Computed values

Q: What does r2SCAN+rVV10 give for a slab model of the orthorhombic Pca21 ZrO2 (101) surface (free-standing, 8 cation layers) (polar axis along c, 2 H2O adsorbed on each surface and 1 H⁺ transferred from the positive to the negative surface per 37 Å² cell) (remark: not checked against measurements)?
A: The surface stress σs parallel to the 5.06 Å side of the cell (+ tensile, − compressive) is 0.39 N/m, the in-plane surface stress normal to the 5.06 Å lattice vector (positive = tensile) is 1.66 N/m and the absolute value of the shear surface stress τxy with x parallel to the 5.06 Å lattice vector is 0.33 N/m.

Q: What does r2SCAN+rVV10 give for a slab model of the orthorhombic Pca21 Hf0.5Zr0.5O2 (110) surface (free-standing, 8 cation layers) (both faces modified, each with 1 × (2 F replacing one O) per 37 Å² cell, Hf and Zr occupying alternate planes, polar along c) (remark: not checked against measurements)?
A: The surface stress σs parallel to the 5.06 Å side of the cell (+ tensile, − compressive) is -1.45 N/m, the in-plane surface stress normal to the 5.06 Å lattice vector (positive = tensile) is 1.20 N/m and the absolute value of the shear surface stress τxy with x parallel to the 5.06 Å lattice vector is 0.01 N/m.